- SrBrCl [Cmmm]: DFT (PBEsol) harmonic average of the effective mass of holes over crystal directions 2.532 m₀
- SnSiO4 [P312]: DFT (PBEsol) harmonic average of the effective mass of holes over crystal directions 1.565 m₀
- CsAuF6 [R-3]: DFT (PBEsol) (remark: doubtful) harmonic average of the effective mass of holes over crystal directions 6.266 m₀
- Ga2SeS [R3m], +1% biaxial strain in the (0001) plane: r2SCAN+D3(BJ) harmonic average of the effective mass of holes over crystal directions 0.385 m₀, strain energy 1.797 meV per atom, direction-averaged in-plane stress σ_ip (positive for tension) 1.340 GPa
- rhombohedral Pb2SSe [R3m]: rVV10 harmonic average of the effective mass of holes over crystal directions 0.436 m₀, G_H 13.99 GPa, Young's modulus E in the Hill approximation 37.13 GPa, C11 61.40 GPa, C12 29.96 GPa
- trigonal MgCd3SSe3 [P3m1], -4.5% (0001) biaxial strain: r2SCAN+rVV10 harmonic average of the effective mass of holes over crystal directions 0.355 m₀, strain energy 31.64 meV per atom, direction-averaged in-plane stress σ_ip (positive for tension) -4.150 GPa
- β-Ga2Se3, +2% [001] uniaxial strain: DFT (PBEsol) harmonic average of the effective mass of holes over crystal directions 0.289 m₀, strain energy 1.922 meV per atom, stress along the uniaxial loading direction (positive for tension) 1.370 GPa
- rhombohedral lithium copper bromide Li4CuBr5 [R3m], -1% [11-20] uniaxial strain: DFT (PBEsol) harmonic average of the effective mass of holes over crystal directions 1.081 m₀, strain energy 0.193 meV per atom, stress along the uniaxial loading direction (positive for tension) -0.231 GPa
- monoclinic PbHg2S2Se [C2]: AK13 harmonic average of the effective mass of holes over crystal directions 0.878 m₀
- rhombohedral hafnium titanium nickel silicide HfTiNi2Si2 [R3m], -1.5% (0001) biaxial strain: r2SCAN meta-GGA harmonic average of the effective mass of holes over crystal directions 0.805 m₀, strain energy 7.585 meV per atom, direction-averaged in-plane stress σ_ip (positive for tension) -5.296 GPa
- monoclinic C6Br4O6Ru2 [C2/m], sheared by +3.6% between the [100] and [010] axes: HSE06+D3 (remark: doubtful) harmonic average of the effective mass of holes over crystal directions 5.099 m₀
- LiTaOsSn [F-43m]: DFT (PBEsol) harmonic average of the effective mass of holes over crystal directions 0.497 m₀, G_H 87.71 GPa, Young's modulus E in the Hill approximation 227.8 GPa, C11 265.1 GPa, C12 150.3 GPa